We ran transition-state theory on r²SCAN+rVV10 on the reaction [CHO2]* + Ru(tmm)(CO)3 → [CHO2]Ru(tmm)(CO)2* + CO (Ru(tmm)(CO)3 = tricarbonyl(trimethylenemethane)ruthenium) at a full inhibitor layer of HCOOH (bound by HCOOH + OH* → CHO2* + H2O; 1.4 per nm²), less one molecule per cell, on methylated amorphous SiO2 with 2.8 Si-CH3/nm² and 1.4 OH/nm² (model of SiOCH) (1.45 nm² supercell, gas pressure 10 Pa) (remark: not checked against measurements; from a constrained structure, not a true saddle; one patch of a glass that a learned potential made; the slab may have a lower form; with estimated vibrations) and found that its log10(ν / s⁻¹) of the reaction out of the adsorbed state at 250 °C is 13.1 and its log10 of the first-order rate constant for reaction of the adsorbed species, in s⁻¹, at 250 °C is -5.6.
We ran transition-state theory on r²SCAN+rVV10 on the reaction MoO2Cl2 → MoO2Cl* + Cl* at a full inhibitor layer of butylphosphonic acid (bound by BuPO3H2 → PC4H10O3* + ½ H2; 5.4 per nm²) on pristine W(110) (1.48 nm² supercell, gas pressure 10 Pa) (remark: not checked against measurements; an inhibitor lifts off the surface, over an unknown barrier; from a constrained structure, not a true saddle; includes a rearrangement of the surface; the adsorbed precursor is ionized, so this holds only at about one per cell; the inhibitors move aside, over an unknown barrier; the top may be a constrained point on the way into the layer; with estimated vibrations) and found that its log10(ν / s⁻¹) of the reaction out of the adsorbed state at 400 °C is 12.0 and its log10 of the first-order rate constant for reaction of the adsorbed species, in s⁻¹, at 400 °C is -0.5.
We ran transition-state theory on r²SCAN+rVV10 on the reaction N-[C4H8O]* + Mo(NtBu)2(NMe2)2 → N-Mo(NtBu)2(NMe2)* + [C4H8O]NMe2* (Mo(NtBu)2(NMe2)2 = bis(tert-butylimido)bis(dimethylamido)molybdenum) at a full inhibitor layer of butanal (bound by butanal → C4H8O*; 0.9 per nm²) on a-Si3N4 slab terminated by NH2 (4.3 nm⁻²) and NH (4.3 nm⁻²) (1.16 nm² supercell, gas pressure 10 Pa) (remark: not checked against measurements; crowded by its periodic images; from a constrained structure, not a true saddle; its edge-sharing tetrahedra may be unusually reactive; one patch of a glass that a learned potential made; the slab has a lower form; with estimated vibrations) and found that its log10(ν / s⁻¹) of the reaction out of the adsorbed state at 250 °C is 11.4 and its log10 of the first-order rate constant for reaction of the adsorbed species, in s⁻¹, at 250 °C is -39.2.
When the reaction [C6H5N]H* + Ru(EtCp)(NC4H4) → [C6H5N]Ru(NC4H4)* + EtCpH (Ru(EtCp)(NC4H4) = (ethylcyclopentadienyl)(pyrrolyl)ruthenium) at a full inhibitor layer of aniline (bound by aniline → C6H6N* + ½ H2; 1.9 per nm²) on pristine Ru(0001) (1.57 nm² supercell, gas pressure 10 Pa) is calculated with transition-state theory on r²SCAN+rVV10 (remark: not checked against measurements; a higher saddle may lie on the way; other bonds change too; with estimated vibrations), the log10(ν / s⁻¹) of the reaction out of the adsorbed state at 250 °C is 13.1 and the log10 of the first-order rate constant for reaction of the adsorbed species, in s⁻¹, at 250 °C is -5.0.
We ran transition-state theory on r²SCAN+rVV10 on the reaction Ru(tmm)(CO)3 → Ru(tmm)(CO)2* + CO (Ru(tmm)(CO)3 = tricarbonyl(trimethylenemethane)ruthenium) at a full inhibitor layer of trimethoxy(propyl)silane (bound by Si(nPr)(OMe)3 + H* → SiC5H13O2* + CH4O; 1.8 per nm²) on TiN(111) surface with a full O monolayer at bulk-continuation N sites, one in three O present as O-H (1.62 nm² supercell, gas pressure 10 Pa) (remark: not checked against measurements; from a constrained structure, not a true saddle; with estimated vibrations) and found that its log10(ν / s⁻¹) of the reaction out of the adsorbed state at 250 °C is 13.3 and its log10 of the first-order rate constant for reaction of the adsorbed species, in s⁻¹, at 250 °C is -7.3.